Calculated properties

We ran HSEsol on CuAl8 in I4/mmm (-1% biaxial strain in the (001) plane) and found that its V/N is 15.3 A^3/atom.
When BiSb$_2$Te$_4$ in No. 166 is calculated with r²SCAN+rVV10 (remark: without LO-TO splitting), the maximum zone-center phonon frequency (no LO-TO splitting) is 136 cm^-1.
When Ba$_4$AsI$_5$ in No. 71 is calculated with DFT-r2SCAN, the E$_{form}$ is -2.04 eV atom⁻¹.
We ran DFT-HSE06 on ScCo2Si2 in I4/mmm and found that its calculated band gap is 0.00 eV.
When diniobium carbide (Nb$_2$C) in No. 164 ([1$\bar{1}$00], [11$\bar{2}$0] shear strain component = +2.4%) is calculated with DFT-r2SCAN, the mean distance to the closest neighbouring atom is 2.181 Å, the d$_{min}$(Nb–first shell) is 2.181 Å and the longest Nb–X distance (X = first-shell neighbor) is 2.214 Å.
We ran EV93 on potassium tantalate (KTaO$_3$) in No. 65 (remark: doubtful) and found that its hole conductivity effective mass (directional harmonic mean) is 2.283 m0.
We ran PET-OMat-S (machine-learned potential) on Mg$_2$Y$_3$Al in No. 164 and found that its bulk modulus B$_0$ is 47 GPa.
We ran PET-OMAD-S (machine-learned potential) on B$_5$AlP$_5$As in No. 156 and found that its V/N is 13.1 A^3/atom.
When HfVSb in No. 139 is calculated with DFT-HSE06, the V/N is 19.0 A^3/atom.
We ran DFT-PBEsol on PdAuAg2Sn6 in P2 (-1.6% uniaxial strain along [100]) and found that its V/N is 22.7 A^3/atom.
We ran DFT-PBEsol on Fe$_2$PdAl$_2$B$_2$ in No. 65 and found that its lattice constant a is 2.876 Å, its unit-cell edge length b is 17.90 Å, its c lattice constant is 2.815 Å, its crystal density is 6.729 g cm⁻³, its mean distance to the closest neighbouring atom is 2.129 Å and its d$_{min}$(Pd–first shell) is 2.632 Å.
We ran PBEsol+DMFT on Cr$_3$Al$_2$B$_2$ in No. 65 (biaxially strained by +2% in the (001) plane) (remark: not the ground state) and found that its maximum PM-phase persistent d-shell moment is 2.624 μ_B and its largest instantaneous d-shell magnetic moment is 3.076 μ_B.
We ran optB88-vdW on carbon diselenide (CSe$_2$) in No. 205 and found that its calculated lowest direct band-gap energy E$_{dir}$ is 2.448 eV.
When alpha-carbon tetrafluoride in No. 15 (pressure: 1.5 GPa) is calculated with r²SCAN+D3(BJ) (remark: doubtful), the hole conductivity effective mass (directional harmonic mean) is 6.693 m0.
We ran DFT-HSE06 on cadmium metaniobate (CdNb$_2$O$_6$) in No. 12 (biaxially strained by -2.4% in the (001) plane) and found that its calculated lowest direct band-gap energy E$_{dir}$ is 4.875 eV and its median ħω of optical transitions is 9.093 eV.
When C$_{18}$H$_{10}$Cl$_2$O$_2$Se$_2$ in No. 2 (pressure: 4 GPa) is calculated with DFT (LDA), the calculated lowest direct band-gap energy E$_{dir}$ is 0.909 eV.